At the r²SCAN level, oxygen interstitial near the heterointerface of an amorphous HfO<sub>2</sub> film on amorphous In<sub>2</sub>O<sub>3</sub> (depth 2.9 Å in amorphous In<sub>2</sub>O<sub>3</sub> measured from interface 2, bonds to 1 Hf and 2 In in the +1 charge state and to 4 In in the -2 state) (remark: one site in one model; shallow levels aren't counted; a stable charge may be missing; the defect moves or rebonds away from this site) shows a preferred charge state for a Fermi level at the valence band top of amorphous In<sub>2</sub>O<sub>3</sub> of 2 e and an equilibrium defect charge in the n-type limit, E<sub>F</sub> = E<sub>C</sub> of amorphous In<sub>2</sub>O<sub>3</sub> of 0.00 e.